Simulation summary

Task: estimate the r2SCAN+D4 result for NbTeCl (C2/m).
Answer: shear modulus G 20 GPa and Young's modulus E 49 GPa

Task: estimate the r2SCAN+rVV10 result for Ca4PdO5 (I4/m).
Answer: shear modulus G 76 GPa and Young's modulus E 190 GPa

Q: What does r2SCAN+rVV10 give for ThSi (No. 63)?
A: The shear modulus G is 52 GPa and the Young's modulus E is 132 GPa.

Q: What does r²SCAN give for MnTiN2 (No. 164)?
A: The shear modulus G is 109 GPa and the Young's modulus E is 281 GPa.

Task: estimate the r²SCAN result for AgCu2TaSe4 (No. 111).
Answer: shear modulus G 18 GPa and Young's modulus E 45 GPa

Task: estimate the r²SCAN result for NiRuP (No. 189).
Answer: shear modulus G 52 GPa and Young's modulus E 147 GPa

Task: estimate the r2SCAN+U+rVV10 result for alpha-CuV2O6.
Answer: shear modulus G 51 GPa and Young's modulus E 129 GPa

Q: What does r²SCAN give for NaLiSc2Hf4S12 (C2/m)?
A: The shear modulus G is 23 GPa and the Young's modulus E is 56 GPa.